| Formula | Theory | Remark | Single-path hop rate of a step-attached adatom along the step foot at 25 °C [s⁻¹] | Single-path hop rate of a step-attached adatom along the step foot at 100 °C [s⁻¹] | Single-path hop rate of a step-attached adatom along the step foot at 250 °C [s⁻¹] | Single-path hop rate of a step-attached adatom along the step foot at 400 °C [s⁻¹] |
|---|---|---|---|---|---|---|
| single zirconium adatom at an A-type step, with its square microfacet, on Pd(111) | transition-state theory on RPBE with PBEsol's prefactor | the same calculation in r2SCAN+rVV10 missed its lab check on barriers; the adatom is metastable, as it's lower once it enters or rearranges the surface; the slab's magnetism may be an artefact | 1500 | 110000 | 1.6e+07 | 2.5e+08 |